According to HSE06, Pb₄GeS₂Se₃ (space group R-3m) ((11-20) plane strained biaxially by -1.5%, remaining dimensions unchanged) has a calculated band gap of 0.48 eV.
At the HSE06 level, FeMnPtPd₂Ni₃ (space group Pm) (at 1.5 GPa) (remark: doubtful: the cell isn't fully relaxed) shows a calculated band gap of 0.00 eV.
At the HSE12+SOC level, Pb₃CdTe₄ (space group R-3m) ((0001) biaxial strain, ε = +2.4%) shows a calculated band gap of 0.57 eV.
According to GW (G0W0@r2SCAN), CsMg₃ZnPAs₂ (space group Pmm2) ((010) biaxial strain, ε = -1.5%) has a calculated band gap of 1.82 eV.
According to PBEsol, TaHfW4 (space group C2/m) has a calculated band gap of 0.00 eV.
According to r2SCAN, Pb₂MgMoO₆ (space group C2/m) has a calculated band gap of 1.55 eV.
At the LDA level, CdHg2Zn2S5 (space group R3m) shows a calculated band gap of 0.31 eV.
At the HSE06@PBE level, PbGe₃O₈ (space group C2/m) (uniaxial strain ∥ [010]: -1.6%) shows a calculated band gap of 2.26 eV.
According to PBEsol, NaNCO (space group R3m) ((0001) biaxial strain, ε = -2.4%) has a calculated band gap of 4.41 eV.
According to SCAN+rVV10, CaAgZnSi₂ (space group C2) has a calculated band gap of 0.00 eV.
At the r2SCAN+rVV10 level, Ni₅Pd (space group P4/mmm) (spin-unpolarized) shows a calculated band gap of 0.00 eV.
According to HISS+SOC, Ta₂V₃W (space group R-3m) ((11-20) biaxial strain, ε = +1%) has a calculated band gap of 0.00 eV.
At the PBEsol+DMFT level, Fe₃Pt (space group P2/m) (keeping the Fe₃Ni lattice) shows a calculated band gap of 0.00 eV.
At the DD-r2SCANH level, CsCaSbCl₆ (space group P312) ((0001) biaxial strain, ε = +1%) shows a calculated band gap of 5.97 eV.
According to HSE12s, MoOs₃ (space group Pmmn) ((100) biaxial strain, ε = -0.75%) has a calculated band gap of 0.00 eV.
At the rVV10 level, YRu₃AlSn (space group P6/mmm) shows a calculated band gap of 0.00 eV.
At the LDA level, TiPtSn (space group P6₃/mmc) shows a calculated band gap of 0.00 eV.
At the M05-2X level, CsNbI5Cl (space group P1) (on the lattice of RbNbI5Cl) shows a calculated band gap of 3.71 eV.
At the LAK level, C4H7BrINO2 (space group Cc) shows a calculated band gap of 3.03 eV.
According to HSE06, Pd₂Ge (space group P-62m) (keeping the Ni₂Ge lattice) (remark: doubtful: it relaxed to a cell whose proportions differ from the given one's by over 8%) has a calculated band gap of 0.00 eV.
According to HSE06, SnSi₃CGe₃ (space group P3m1) has a calculated band gap of 0.00 eV.
According to HSE06, Sr₂TaNO₃ (space group Immm) (at 2 GPa) has a calculated band gap of 1.77 eV.
According to PBEsol, FeZr₂Ga₂ (space group P4/mbm) has a calculated band gap of 0.00 eV.
At the HSE06 level, Hf₂CrMn (space group Fm-3m) (under uniaxial strain of -3% in the [111] direction, other dimensions fixed) shows a calculated band gap of 0.00 eV.
According to HSE06, CrNb₄ (space group I4/m) has a calculated band gap of 0.00 eV.
According to WC, PtNi₅ (space group P-62m) has a calculated band gap of 0.00 eV.
At the AM05 level, SrMg₂P₂O₈ (space group P-3) shows a calculated band gap of 4.97 eV.
According to LAK, TiAuTl2 (space group P4/mmm) has a calculated band gap of 0.00 eV.
At the HSE06 level, a two-dimensional structure of Nb₂S₃Te (uniaxial strain of +1.6% parallel to the shortest primitive vector) shows a calculated band gap of 0.00 eV.
According to MS1, perovskite SrBiO₃ has a calculated band gap of 0.64 eV.
According to HSE06, CuAgCdGeSe₂Te₂ (space group P1) (uniaxial strain ∥ [010]: -1%) has a calculated band gap of 0.70 eV.
According to HSE06, Sr₄SeTe₃ (space group Cmmm) (uniaxial strain ∥ [100]: -2.4%) has a calculated band gap of 2.44 eV.